## Gd2IrGe (space group Amm2)
DFT-r2SCAN results
formation energy: -0.86 eV/atom